DFT results

the reaction Ni(dmap)2* → Ni(CH3N(CH3)CH2C(CH3)O)(dmap)* + H* on Ni/Si-terminated NiSi(111) precovered with 3.9 I per nm², 1.54 nm² cell, dmap: 1-dimethylamino-2-propoxide by optB88-vdW//rev-vdW-DF2 (remark: the same calculation in rev-vdW-DF2 missed its lab check on clean surfaces' barriers; the saddle has no imaginary mode on a rigid slab; the clean surface was searched harder than the layer) => ΔE$_{TS}$ relative to the clean surface (gas-phase reference for both) 1.09 eV
an extra Mo atom in amorphous Ge2As3Se5, mean over cells' lowest sites by r²SCAN+rVV10 on r²SCAN geometries (remark: not checked against measurements; a learned potential made the glass; the guest binds to a flaw of the glass in some cells) => transition level ε(+3/+1) measured from the VBM 0.07 eV, transition level ε(+1/0) measured from the VBM 0.11 eV
zinc–oxygen bond breaking in Zn(OH)(H$_{2}$O)$_{2}$–OSn(OH)$_{3}$ on reaction with HCl in water (cluster model of an oxide of indium, gallium, zinc or tin, for example IGZO or ITO), via initial addition of the incoming ligand to the metal, 1 M etchant as a preformed complex, 3 added explicit waters by ωB97M-V/C-PCM//B3LYP-D4 (remark: this method missed its lab check; includes the metal's uptake of water; the metal may hold too few waters; forms with a further bridge, which can be much lower, were left out) => ΔG$_{RC}$ relative to isolated reactants (T = 25 °C) -165.6 kJ/mol, ΔG‡(TS1) vs. separated reactants (Zn–Cl formation, 25 °C) -152.3 kJ/mol, relative Gibbs energy ΔG of the intermediate (bond uncleaved, incoming non-water group bound to the metal, 25 °C, separated reactants as zero) -183.7 kJ/mol, ΔG$_{TS2}$ relative to the free reactants (Zn-O breaking, T = 25 °C) -154.0 kJ/mol, Gibbs free energy of the product complex relative to the separated reactants at 25 °C -177.2 kJ/mol
amorphous In-Zn-O with In:Zn = 2:1, Zn atom (bonded to 5 O; to 4 O without the defect; 2.88 Å from the defect) at interstitial H (charge -1; as a hydroxyl; nearest metals Zn at 2.4 Å, Zn at 2.7 Å, Zn at 2.7 Å, In at 2.8 Å and In at 2.9 Å) by HSE06 on r²SCAN geometries (remark: such values missed their lab check; a learned potential made the glass; it may ionize in a larger cell; metals trap two of the electrons, and in HSE06 such forms are almost never as stable as charge +1; includes a lasting rearrangement of the glass) => ⁶⁷Zn NMR quadrupolar coupling parameter C_Q 17.6 MHz
wurtzite GaN (space group P6$_{3}$mc), (Fe$_{Ga}$–Be$_{i}$) defect complex, charge +1, Cs symmetry, atom: the defect's Be, with 3 N, 1 Fe and 3 Ga as neighbours by DFT-r2SCAN => ω$_{E}$ (stiffest axis, all other atoms clamped) 809 cm⁻¹, Einstein-oscillator wavenumber ν̃_E for one atom vibrating along its second-stiffest axis in an otherwise rigid lattice 608 cm⁻¹, Einstein wavenumber along the softest principal axis (all other atoms fixed) 479 cm⁻¹
third saddle point on the path for oxidation of the Ge-Si bond of the GeH$_{2}$(SiH$_{3}$)-SiH$_{3}$ cluster (SiGe model) by H$_{2}$O$_{2}$ in water, 6 further explicit waters, etchant at 1 mol/L, multistep oxidation; at this point: Ge-O forms, O-O breaks and H transfer by ωB97M-V/SMD//B3LYP-D4 => Wiberg bond order between the central Ge and the leaving Si 0.23, q$_{IAO}$(central Ge) -0.36 e, q$_{IAO}$(leaving Si) 0.91 e, WBI of the forming Ge–O bond 0.06
6-cation-layer rutile (P42/mnm) SnO$_{2}$(110) slab in vacuum, uncovered surfaces, 2×1 periodic cell by r²SCAN on r²SCAN+rVV10 geometries (remark: not checked against measurements) => surface energy per unit area (mean of both faces) 1.33 J m-2, ΔE vs. bulk rutile (P42/mnm) 296.4 meV per cation, magnitude of the vacuum-level step across the film 0.00 eV
diamond-cubic Ge (space group Fd-3m), interstitial Cr, at the measured lattice, charge +1, spin 5/2, about Td symmetry, nucleus: Ge with 4 Ge at 2.43 to 2.44 Å, 5.01 Å from the atom with the most spin, mean of 4 alike by DD-PBE0 on HSE06 geometries => spin density integrated over the atom's Voronoi cell 0.008 electrons
m-HfO$_{2}$, (C$_{O}$–Lu$_{Hf}$) defect complex, charge 0, spin 1/2, on the O site with 3 Hf at a mean 2.08 Å, about C1 symmetry, nucleus: Lu with 6 O at 2.15 to 2.33 Å, part of the defect, 2.86 Å from the atom with the most spin by DD-PBE0 on HSE06 geometries (remark: the isotropic part lacks core polarization) => ¹⁷⁵Lu isotropic hyperfine parameter a -9.91 MHz, anisotropic ¹⁷⁵Lu hyperfine constant b (A∥ = a + 2b) -1.07 MHz
clean InAs(110), reaction AsH3(g) → AsH2* + H* (dissociative adsorption; AsH2 goes to the In atom and H to the As atom) at two bonded surface atoms (bare In and bare As), 1.57 nm² cell by rev-vdW-DF2//r²SCAN+rVV10 (remark: r2SCAN+rVV10 missed its lab check on barriers) => surface reaction barrier from the adsorbed reactant, E$_{act}$ 1.15 eV, energy of the transition state above the separated reactants 0.70 eV, activation energy of the reverse reaction 1.26 eV
Pb adatom on free-standing 1L 1H-MoTe$_{2}$ with one V_Mo point defect, landing site, 62 atoms in the sheet supercell by HSE06+rVV10 on r²SCAN+rVV10 geometries => ε$_{HOMO}$ relative to E$_{vac}$ on the atom's side -4.81 eV, LUMO energy relative to the vacuum level on the atom's side -4.17 eV
reaction SiH(SiH$_{3}$)$_{2}$-SiH$_{3}$ + OH⁻ (Si-Si cleavage, aqueous, Si cluster model), associative attack at 1 molar etchant, with 3 more water molecules included explicitly by ωB97M-V/SMD//B3LYP-D4 (remark: this method missed its lab check; the change with temperature is unreliable) => overall free-energy barrier ΔG‡ (80 °C, largest climb from the reactants or any earlier minimum) 66.7 kJ/mol, log10 of the pseudo-first-order Eyring rate constant per bond in s⁻¹ at 80 °C and 1 mol/L etchant 3.0
amorphous In-Ga-Zn-O (In:Ga:Zn = 1:2:1), O atom (bonded to 2 In and 2 Ga; 2.98 Å from the defect) at an O vacancy holding one H (charge -1; as H on metal; the missing O was bonded to 1 In, 1 Ga and 1 Zn; nearest metals Zn at 1.7 Å, Ga at 1.9 Å, In at 2.6 Å, Ga at 3.0 Å and Ga at 3.4 Å) by LAK on r²SCAN geometries (remark: such values missed their lab check; a learned potential made the glass; it may ionize in a larger cell; metals trap two of the electrons, and in HSE06 such forms are almost never as stable as charge +1; the sign means little, as η is near 1) => NQCC C_Q for ¹⁷O 2.04 MHz
6-layer MoS$_{2}$ with AbA BcB CaC AbA CaC BcB stacking, atomic planes listed from the bottom, A/B/C for anions and a/b/c for cations by rev-vdW-DF2 with spin-orbit coupling (remark: not checked against measurements) => difference in mean electrostatic potential at the atomic sites (layer 2 minus layer 1, counted from the bottom) -53.1 mV, difference in mean electrostatic potential at the atomic sites (layer 3 minus layer 2, counted from the bottom) -63.2 mV, difference in mean electrostatic potential at the atomic sites (layer 4 minus layer 3, counted from the bottom) -61.6 mV, difference in mean electrostatic potential at the atomic sites (layer 5 minus layer 4, counted from the bottom) 61.5 mV, difference in mean electrostatic potential at the atomic sites (layer 6 minus layer 5, counted from the bottom) 53.0 mV
ZrO$_{2}$ + 6.25 at.% La (cation basis), orthorhombic Pbca, antipolar, with 1.56% of O sites empty to balance the dopant charge, lattice-matched to the polar phase's (001) plane under -2% biaxial strain, own minimum-energy orientation, cation disorder from a single Zr$_{30}$La$_{2}$O$_{63}$ SQS by r²SCAN+rVV10 => volume per cation 34.30 Å^3, average in-plane normal stress, (σ$_{1}$ + σ$_{2}$)/2, tension positive -0.1 GPa
PtAl2 (space group Fm-3m), Ar trapped at a vacancy of Al, Ar next to 4 Pt and 6 Al by DFT-r2SCAN (remark: rough, from a coarse k-mesh) => relaxation volume ΔV$_{rel}$ 13.8 Å^3
wurtzite AlN (space group P6$_{3}$mc), Zr$_{Al}$ center, charge 0, spin 1/2, about Cs symmetry, nucleus: Al with 4 N at 1.87 to 1.92 Å, 2.95 Å from the atom with the most spin, mean of 2 alike by PBEsol on HSE06 geometries => ²⁷Al quadrupolar coupling constant -4.09 MHz, spin density integrated over the atom's Voronoi cell 0.023 electrons
structurally distorted (100)-oriented cubic TaN with a bare surface, surface Ta atom (bonded to 4 N, and to N of the adsorbate; 0.5 Å below the adsorbate-free surface's top heavy atom) beside intact adsorbed W(NtBu)2(NMe2)2, at a coverage of 0.65/nm² by r²SCAN+rVV10 (remark: the thin slab distorts; the surface is metastable, as it has a lower form; at best metastable, as a reacted form is lower; a bond of the surface opens) => shortest Ta-N bond distance 2.23 angstrom, max. Ta-N bond distance 2.36 angstrom, Ta–N(ads) bond length 2.15 angstrom
AlI$_{3}$ on the Al/Rh-terminated RhAl(110) surface at an initial Rh adatom coverage of 15.8 nm⁻², lateral cell area: 1.01 nm² by r²SCAN+rVV10//rev-vdW-DF2 (remark: the same calculation in rev-vdW-DF2 missed its lab check on clean surfaces; the surface itself rearranges; a bond is so stretched that an adsorbate may be little more than its pieces; an adsorbed state may be short-lived; it may split as it lands; a ligand has nearly left the adsorbed molecule) => E$_{ads}$ (negative if bound) -5.59 eV
hydroxylated α-cristobalite SiO$_{2}$(101) (single silanols, 4.9 OH/nm²), band of the Ge-O stretch of O bonded to Ge and Hf (mixed with the Hf-O stretch of O bonded to Ge and Hf; one mode per cell) at the reacting site after the step Ge-O-H* + HfCl4 → Ge-O-HfCl3* + HCl (earlier: GeCl4 binds at O-H and loses Cl as HCl, then H2O replaces the grafted group's Cl with OH, releasing HCl (three times)), A$_{cell}$ = 1.6 nm² by rev-vdW-DF2 (remark: such values missed their lab check in r2SCAN+rVV10; the product may have lower forms) => wave number (harmonic) 812 cm⁻¹
gaseous VCp(OH)⁺, triplet, cation of: (cyclopentadienyl)(hydroxo)vanadium by ωB97X-D3(BJ) => smallest vanadium–carbon internuclear separation (central atom to ligand) 2.224 angstrom, longest centre–ligand distance r$_{max}$(V–C) 2.233 angstrom, distance between the vanadium and oxygen atoms 1.718 angstrom, Cp–V–O bond angle 173 deg
Co substituting for Sc at the Σ11 (113)[1$\bar{1}$0] symmetric tilt grain boundary of L1₂ Al$_{3}$Sc, 0.9 at/nm² of solute by DFT-PBEsol (remark: not checked against measurements) => segregation energy from the same sort of site in bulk Al$_{3}$Sc (negative if bound) at the most stable site -0.96 eV
4H-SiC (space group P63mc), interstitial Mo, 4H polytype, charge +1, spin 1/2, about C3v symmetry, nucleus: C with 4 Si at 1.88 Å, 5.08 Å from the atom with the most spin, mean of 3 alike by PBEsol on HSE06 geometries => ¹³C isotropic hyperfine parameter a$_{iso}$ 5.45 MHz, dipolar ¹³C hyperfine coupling constant T (A∥ = a$_{iso}$ + 2T) 0.74 MHz, spin density integrated over the atom's Voronoi cell 0.007 electrons
amorphous In-Zn-O with In:Zn = 1:3, O atom (bonded to 1 In and 3 Zn at 1.92 to 2.19 Å), defect-free, melt-quenched sample 6 by r²SCAN with semicore states (remark: such values missed their lab check; a learned potential made the glass) => NQCC C_Q for ¹⁷O 2.05 MHz
amorphous Ga-Zn-O with Ga:Zn = 5:1, O atom (bonded to 3 Ga; 2.64 Å from the defect) at an O vacancy holding two H (charge +2; as one H on metal and a hydroxyl; the missing O was bonded to 3 Ga; nearest metals Ga at 1.6 Å, Ga at 2.6 Å, Ga at 3.0 Å, Ga at 3.3 Å and Ga at 3.3 Å) by LAK on r²SCAN geometries (remark: such values missed their lab check; a learned potential made the glass; the sign means little, as η is near 1) => NQCC C_Q for ¹⁷O 4.16 MHz
C (space group Fd$\bar{3}$m), titanium replacing carbon at the Shockley partial of 90° character, Burgers vector 1/6⟨112⟩, line along ⟨110⟩, glide plane (111), core structure: glide set, with the double-period reconstruction, one defect per 10.1 Å of line by DFT-r2SCAN (remark: not checked against measurements) => 0/-1 charge-state transition energy at the dislocation core, referenced to the bulk valence band edge 2.67 eV, -1/-2 charge-state transition energy at the dislocation core, referenced to the bulk valence band edge 2.80 eV, Fermi level above the bulk VBM at which the defect in the bulk changes between charge states 0 and -1 3.73 eV
amorphous In-Ga-Zn-O (In:Ga:Zn = 2:1:3), O atom (bonded to 1 In and 2 Zn; to 1 In and 3 Zn without the defect; 3.12 Å from the defect) at an O vacancy holding one H (charge -1; as H on metal; the missing O was bonded to 2 In and 2 Zn; nearest metals In at 1.4 Å, In at 2.3 Å, Zn at 2.4 Å, Zn at 3.1 Å and Zn at 3.1 Å) by LAK on r²SCAN geometries (remark: such values missed their lab check; a learned potential made the glass; it may ionize in a larger cell; metals trap two of the electrons, and in HSE06 such forms are almost never as stable as charge +1) => NQCC C_Q for ¹⁷O 4.49 MHz
Nd-doped wurtzite GaN with Nd on 33.3% of cation sites, cell and ions relaxed to zero stress, one Ga$_{32}$Nd$_{16}$N$_{48}$ SQS cell, single ferroelectric domain by DFT-PBEsol (remark: not checked against measurements) => piezoelectric constant e$_{33}$ 1.36 C m⁻², piezoelectric constant e$_{31}$ -0.80 C m⁻², piezoelectric constant e$_{15}$ -0.45 C m⁻², effective thin-film piezoelectric coefficient e$_{31}$,f -1.49 C m⁻²
NH$_{2}$/WC(0001) (W-terminated, clean), undissociated, 1.14 molecules/nm² by r²SCAN+rVV10 (remark: at best metastable, as a reacted form is lower in r2SCAN+rVV10) => Q$_{Bader}$(adsorbate), net -0.59 e, ΔΦ -0.66 eV, absolute Hirshfeld spin moment of the adsorbate 0.00 μ_B
amorphous Ga-Zn oxide (Ga:Zn = 1:1), O atom (bonded to 2 Ga and 1 Zn; 3.90 Å from the defect) at interstitial H (charge +1; as a hydroxyl; nearest metals Ga at 2.4 Å, Ga at 2.5 Å, Zn at 2.8 Å, Zn at 2.8 Å and Ga at 3.0 Å) by DFT-r2SCAN (remark: not checked against measurements; a learned potential made the glass; without the cell's charged background, about 0.2 eV higher per unit of positive charge; with the core hole its sign may differ) => O 1s BE shift (initial state only) vs. mean O BE of the defect-free film 0.35 eV, initial-state chemical shift of the O 1s XPS binding energy from the same atom's defect-free value 0.29 eV
magnesium zinc selenide (MgZn$_{7}$Se$_{8}$) (space group F$\bar{4}$3m), Sn$_{Se}$ center, ordered alloy, 16e site, 4 Zn neighbours at a mean 2.47 Å by DFT-r2SCAN (remark: this charge state isn't settled) => nearest-neighbor Sn-Zn distance (charge state +2) 2.73 angstrom, tin displacement from the lattice site in the +2 charge state 0.55 angstrom, nearest-neighbor Sn-Zn distance (charge state +1) 2.75 angstrom, tin displacement from the lattice site in the +1 charge state 0.01 angstrom
amorphous HfO2 on amorphous SiO2, interstitial O (charge 0; 2.2 Å into the amorphous SiO2 from the interface; nearest its centre are O at 0.0 Å, O at 1.5 Å and Si at 1.7 Å) in a stack by PBEsol on HSE06 geometries (remark: atoms' shifts narrowly missed their lab check; one small model of the interface) => change in O 1s binding energy on introducing the defect (initial-state model, single atom, lower in value of 2 kinds of site 3.0 Å from the defect centre) 0.06 eV, initial-state O 1s BE shift due to the defect for the atom with the higher of 2 distinct values 3.0 Å from its center 0.15 eV, change in O 1s binding energy on introducing the defect (initial-state model, single atom, lower in value of 2 kinds of site 3.2 Å from the defect centre) -0.04 eV, initial-state O 1s BE shift due to the defect for the atom with the higher of 2 distinct values 3.2 Å from its center 0.05 eV, defect-induced Hf 4f core-level binding-energy shift without final-state effects, for an individual atom 3.3 Å from the defect centre 0.14 eV, defect-induced Si 2p core-level binding-energy shift without final-state effects, for an individual atom 3.4 Å from the defect centre 0.01 eV